| Formula | Space group | Functional | Intensity reflection coefficient at 450 nm [%] | Intensity reflection coefficient at 550 nm [%] | Intensity reflection coefficient at 633 nm [%] | Intensity reflection coefficient at 650 nm [%] |
|---|---|---|---|---|---|---|
| PdPt5Rh4 | P4/mmm | r2SCAN | 74 | 77 | 79 | 79 |
| AlBaFGe | P4/nmm | r2SCAN | 47 | 34 | 31 | 31 |
| SrPt5As2 | Immm | r2SCAN | 45 | 49 | 49 | 50 |
| As4Rh6Yb | P-6m2 | r2SCAN | 52 | 51 | 50 | 50 |
| C2GaGeNb4 | P-6m2 | r2SCAN | 51 | 47 | 49 | 50 |
| V4Mo2Al3C3 | C2/c | r2SCAN | 50 | 42 | 44 | 46 |
| Ga3LaMg | Cmcm | r2SCAN | 53 | 49 | 50 | 51 |
| HfRu2V | Fm-3m | r2SCAN | 61 | 59 | 59 | 59 |
| CuNi4Pt | Cmmm | r2SCAN | 61 | 68 | 72 | 72 |
| MoPd3Pt4 | I4/mmm | r2SCAN | 67 | 68 | 72 | 73 |
| Co2CuMnN | P4/mmm | r2SCAN | 49 | 47 | 50 | 51 |
| Ba4NTe2 | I4/mmm | r2SCAN+rVV10 | 18 | 15 | 11 | 10 |
| OTa6 | C2/m | r2SCAN | 49 | 55 | 56 | 56 |
| Cu7Ga | Fm-3m | r2SCAN | 50 | 66 | 77 | 80 |
| Al4La3Pd2 | C2/m | r2SCAN | 56 | 56 | 58 | 59 |
| La2Pt2Ge | Immm | r2SCAN | 46 | 52 | 52 | 52 |